First-principles data

Task: estimate the r²SCAN-D4/SMD//B3LYP-D4 result for the aqueous cleavage of the Si-O bond of Si(OH)3-OSiH3 (a cluster model of SiO2) by acid hydrolysis with H3O⁺ (4 further explicit waters, etchant at 1 mol/L, associative path) (remark: this method missed its lab check; the change with temperature is unreliable; probably too high, as the hydronium must stay beside the bond).
Answer: log₁₀(k_TST/s⁻¹) per bond (80 °C, [etchant] = 1 M) -0.2 and log₁₀(k_TST/s⁻¹) per bond (160 °C, [etchant] = 1 M) 0.3

Task: estimate the LC-ωPBE-D3(BJ)/SMD//B3LYP-D4 result for hydrolysis of the Si–N bond in the silicon nitride cluster model SiF₃-NHSiF₃ by water in aqueous solution (associative pathway in pure water, 3 extra explicit H2O) (remark: this method missed its lab check; the change with temperature is unreliable; ωB97M-V's Si-N barriers are far below those from measured etch rates).
Answer: log10 of the reaction rate per bond in 1/s from the Eyring equation for pure water at 80 °C 7.8 and log10 of the reaction rate per bond in 1/s from the Eyring equation for pure water at 160 °C 7.3

Task: estimate the LC-ωPBE-D3(BJ)/SMD//B3LYP-D4 result for the aqueous cleavage of the Ti-O bond of Ti(OH)3-OSi(OH)3 (a cluster model of a silicate of Ti) by HF2⁻ (3 further explicit waters, etchant at 1 mol/L, a path on which the metal first binds the new group) (remark: this method missed its lab check; the change with temperature is unreliable; the metal has fewer neighbors than in many solids, so may react far more easily than its film; the metal may hold too few waters; ωB97M-V's barriers on metals are below measured ones; forms with a further bridge, which can be much lower, were left out).
Answer: log₁₀(k_TST/s⁻¹) per bond (80 °C, [etchant] = 1 M) 8.9

Task: estimate the r²SCAN-D4/SMD//B3LYP-D4 result for the oxidation of the Si–Ge bond in the SiGe cluster model Si(OH)F₂-GeH₃ by H₂O₂ in aqueous solution (reactants plus 3 explicit H2O, etchant conc. 1 M, multistep oxidative route) (remark: this method missed its lab check; the change with temperature is unreliable; ωB97M-V's barriers for Ge and SiGe are far above those from measured etch rates).
Answer: log₁₀(k_TST/s⁻¹) per bond (80 °C, [etchant] = 1 M) 6.9

Q: What does ωB97M-V/C-PCM//B3LYP-D4 give for the aqueous cleavage of the Ge-Ge bond of GeH3-GeH3 (a cluster model of germanium) by HF2⁻ with NH4⁺ (1 M pre-complexed etchant, +3 explicit H2O, direct reaction, no adduct formed) (remark: this method missed its lab check; the change with temperature is unreliable; ωB97M-V's barriers for Ge and SiGe are far above those from measured etch rates)?
A: The base-10 logarithm of the per-bond Eyring rate in s⁻¹ at 80 °C and a pre-associated etchant concentration of 1 mol L⁻¹ is -11.3.

Q: What does ωB97M-V/C-PCM//B3LYP-D4 give for acid-promoted Si-O bond cleavage of Si(CH₂CH₂CF₃)(OH)₂-OSiH₃ by H₃O⁺ in aqueous solution, a cluster model for low-k dielectrics and silane monolayers (associative pathway, 3 additional explicit waters, etchant concentration 1 mol/L) (remark: this method missed its lab check; the change with temperature is unreliable; probably too high, as the hydronium must stay beside the bond)?
A: The log₁₀(k_TST/s⁻¹) per bond (80 °C, [etchant] = 1 M) is -4.2 and the log₁₀(k_TST/s⁻¹) per bond (160 °C, [etchant] = 1 M) is -3.1.

Q: What does r²SCAN-D4/SMD//B3LYP-D4 give for the aqueous cleavage of the Si-O bond of Si(OH)3-OAl(OH)3⁻ (a cluster model of a silicate of Al) by F⁻ (associative pathway, 3 additional explicit waters, etchant concentration 1 mol/L) (remark: this method missed its lab check; the change with temperature is unreliable; continuum solvation is poor at so high a charge; the metal has fewer neighbors than in many solids, so may react far more easily than its film; the metal may hold too few waters; forms with a further bridge, which can be much lower, were left out)?
A: The log₁₀(k_TST/s⁻¹) per bond (80 °C, [etchant] = 1 M) is -1.1.

Task: estimate the LC-ωPBE-D3(BJ)/SMD//B3LYP-D4 result for the aqueous cleavage of the Ge-O bond of GeH(GeH3)2-OH (a cluster model of germanium) by OH⁻ (associative pathway, 3 additional explicit waters, etchant concentration 1 mol/L) (remark: this method missed its lab check; the change with temperature is unreliable).
Answer: log₁₀(k_TST/s⁻¹) per bond (80 °C, [etchant] = 1 M) 5.4

Task: estimate the PBE0-D3(BJ)/SMD//B3LYP-D4 result for the aqueous oxidation of the Ge-Si bond of GeH2(OH)-SiH3 (a cluster model of SiGe) by peracetic acid with HF (3 further explicit waters, etchant at 1 mol/L, its parts already together, multistep oxidation) (remark: this method missed its lab check; the change with temperature is unreliable; ωB97M-V's barriers for Ge and SiGe are far above those from measured etch rates).
Answer: base-10 logarithm of the per-bond Eyring rate in s⁻¹ at 80 °C and a pre-associated etchant concentration of 1 mol L⁻¹ -1.4

Q: What does DLPNO-CCSD(T)/CBS//B3LYP-D4 plus ωB97M-V/SMD solvation give for the reaction SiH(SiH₃)₂-SiH₃ + H2O (Si-Si cleavage, aqueous, Si cluster model) (cluster-continuum, 1 added explicit waters, pure H2O, direct pathway without adduct intermediate) (remark: this method missed its lab check; the change with temperature is unreliable; a structure keeps a stray imaginary mode)?
A: The log10 of the reaction rate per bond in 1/s from the Eyring equation for pure water at 80 °C is -14.6 and the log10 of the reaction rate per bond in 1/s from the Eyring equation for pure water at 160 °C is -10.7.

Task: estimate the PBE0-D3(BJ)/SMD//B3LYP-D4 result for the aqueous cleavage of the B-O bond of B(OH)F-OSi(OH)3 (a cluster model of borosilicate glass) by HO2⁻ (keeping its O-O bond) (associative pathway, 3 additional explicit waters, etchant concentration 1 mol/L) (remark: this method missed its lab check; the change with temperature is unreliable).
Answer: log₁₀(k_TST/s⁻¹) per bond (80 °C, [etchant] = 1 M) 0.8

Q: What does PBE0-D3(BJ)/SMD//B3LYP-D4 give for the oxidation of the Ge–Si bond in the SiGe cluster model GeH₂(SiH₃)-SiH₃ by H₂O₂ in aqueous solution (reactants plus 6 explicit H2O, etchant conc. 1 M, multistep oxidative route) (remark: this method missed its lab check; the change with temperature is unreliable; a lower path may exist; ωB97M-V's barriers for Ge and SiGe are far above those from measured etch rates)?
A: The log₁₀(k_TST/s⁻¹) per bond (80 °C, [etchant] = 1 M) is -6.9.

Q: What does PBE0-D3(BJ)/SMD//B3LYP-D4 give for the Ge-H bond cleavage of cluster GeH(SiH₃)₂-H (SiGe model) by OH⁻(aq) with N(CH₃)₄⁺(aq) (1 M pre-complexed etchant, +3 explicit H2O, direct reaction, no adduct formed) (remark: this method missed its lab check; the change with temperature is unreliable; rough, as its top isn't a saddle; ωB97M-V's barriers for Ge and SiGe are far above those from measured etch rates)?
A: The base-10 logarithm of the per-bond Eyring rate in s⁻¹ at 80 °C and a pre-associated etchant concentration of 1 mol L⁻¹ is -7.8.

Task: estimate the DLPNO-CCSD(T)/CBS//B3LYP-D4 plus ωB97M-V/SMD solvation result for the aqueous oxidation of the Si-Si bond of SiH(OH)-SiH2 in the ring SiH(OH)(SiH2)3 (a cluster model of amorphous silicon) by H2O2 (reactants plus 3 explicit H2O, etchant conc. 1 M, multistep oxidative route) (remark: this method missed its lab check; the change with temperature is unreliable).
Answer: log₁₀(k_TST/s⁻¹) per bond (80 °C, [etchant] = 1 M) -1.3

Q: What does PBE0-D3(BJ)/SMD//B3LYP-D4 give for scission of the Sn-O bond of Sn(OH)₃-OZn(OH)(H₂O)₂ by H₃PO₄ in aqueous medium, with Sn(OH)₃-OZn(OH)(H₂O)₂ a cluster model of an oxide of In, Ga, Zn or Sn such as IGZO or ITO (extra explicit waters: 3, etchant: 1 M, path: new group binds to the metal first) (remark: this method missed its lab check; the change with temperature is unreliable; the metal has fewer neighbors than in many solids, so may react far more easily than its film; the metal may hold too few waters; ωB97M-V's barriers on metals are below measured ones; forms with a further bridge, which can be much lower, were left out)?
A: The log₁₀(k_TST/s⁻¹) per bond (80 °C, [etchant] = 1 M) is 6.1 and the log₁₀(k_TST/s⁻¹) per bond (160 °C, [etchant] = 1 M) is 7.5.

Q: What does LC-ωPBE-D3(BJ)/SMD//B3LYP-D4 give for the aqueous cleavage of the Si-O bond of Si(OH)₃-OSi(CH₃)₃ (a cluster model of a silylated oxide or low-k film) by HF (associative pathway, 3 additional explicit waters, etchant concentration 1 mol/L) (remark: this method missed its lab check; the change with temperature is unreliable)?
A: The log₁₀(k_TST/s⁻¹) per bond (80 °C, [etchant] = 1 M) is 1.8.

Q: What does LC-ωPBE-D3(BJ)/SMD//B3LYP-D4 give for F⁻-induced Si–C bond rupture in Si(OH)₃-CH₂Si(OH)₃ (a molecular model of SiC or SiCO) in aqueous media (associative pathway, 3 additional explicit waters, etchant concentration 1 mol/L) (remark: this method missed its lab check; the change with temperature is unreliable)?
A: The log₁₀(k_TST/s⁻¹) per bond (80 °C, [etchant] = 1 M) is -10.7.

Task: estimate the r²SCAN-D4/SMD//B3LYP-D4 result for Si-H oxidation of SiH(OH)₂-H by H₂O₂(aq) (microsolvated by 3 additional waters, 1 mol/L etchant, concerted oxidation) (remark: this method missed its lab check; the change with temperature is unreliable).
Answer: log₁₀(k_TST/s⁻¹) per bond (80 °C, [etchant] = 1 M) -0.8

Task: estimate the r²SCAN-D4/SMD//B3LYP-D4 result for the aqueous cleavage of the Ti-O bond of Ti(OH)3-OTi(OH)3 (a cluster model of TiO2) by water (6 further explicit waters, in pure water, hydrolysis) (remark: this method missed its lab check; the change with temperature is unreliable; the metal has fewer neighbors than in many solids, so may react far more easily than its film; the metal may hold too few waters; ωB97M-V's barriers on metals are below measured ones; forms with a further bridge, which can be much lower, were left out).
Answer: log10 of the reaction rate per bond in 1/s from the Eyring equation for pure water at 80 °C 7.2 and log10 of the reaction rate per bond in 1/s from the Eyring equation for pure water at 160 °C 6.0

Task: estimate the ωB97M-V/C-PCM//B3LYP-D4 result for neutral Ge–Si bond hydrolysis in GeH₂(SiH₃)–SiH₃ (SiGe cluster model) in water (+4 explicit H2O, pure H2O, direct, no adduct) (remark: this method missed its lab check; the change with temperature is unreliable; a structure keeps a stray imaginary mode; ωB97M-V's barriers for Ge and SiGe are far above those from measured etch rates).
Answer: log10 of the reaction rate per bond in 1/s from the Eyring equation for pure water at 80 °C -20.3 and log10 of the reaction rate per bond in 1/s from the Eyring equation for pure water at 160 °C -15.5

Task: estimate the LC-ωPBE-D3(BJ)/SMD//B3LYP-D4 result for the aqueous cleavage of the Si-N bond of Si(NHSiH3)F2-NHSiH3 (a cluster model of silicon nitride) by HF2⁻ with NH4⁺ (3 further explicit waters, etchant at 1 mol/L, its parts already together, associative path) (remark: this method missed its lab check; the change with temperature is unreliable; ωB97M-V's Si-N barriers are far below those from measured etch rates).
Answer: base-10 logarithm of the per-bond Eyring rate in s⁻¹ at 80 °C and a pre-associated etchant concentration of 1 mol L⁻¹ 5.8

Task: estimate the DLPNO-CCSD(T)/CBS//B3LYP-D4 plus ωB97M-V/SMD solvation result for the aqueous cleavage of the Si-P bond of SiH2(OH)-PH2 (a cluster model of phosphorus-doped silicon) by F⁻ with NH4⁺ (3 extra explicit H2O, [preassociated etchant] = 1 M, associative mechanism) (remark: this method missed its lab check; the change with temperature is unreliable).
Answer: base-10 logarithm of the per-bond Eyring rate in s⁻¹ at 80 °C and a pre-associated etchant concentration of 1 mol L⁻¹ 4.7

Q: What does ωB97M-V/C-PCM//B3LYP-D4 give for the HO₂⁻-mediated scission of Ti-N in TiF₃-NHTi(OH)₃ (oxidised-surface cluster model of Ti nitride) in water, without breaking the O-O bond of HO₂⁻ (extra explicit waters: 3, etchant: 1 M, path: new group binds to the metal first) (remark: this method missed its lab check; the change with temperature is unreliable; the metal has fewer neighbors than in many solids, so may react far more easily than its film; the metal may hold too few waters; ωB97M-V's barriers on metals are below measured ones; forms with a further bridge, which can be much lower, were left out)?
A: The log₁₀(k_TST/s⁻¹) per bond (80 °C, [etchant] = 1 M) is 7.3.

Task: estimate the ωB97M-V/SMD//B3LYP-D4 result for aqueous Si-O scission with F⁻ as the etching species (Si(OSiH₃)₂F-OSiH₃ cluster for SiO₂) (associative pathway, 3 additional explicit waters, etchant concentration 1 mol/L) (remark: this method missed its lab check; the change with temperature is unreliable; rough, as its top isn't a saddle).
Answer: log₁₀(k_TST/s⁻¹) per bond (80 °C, [etchant] = 1 M) 0.2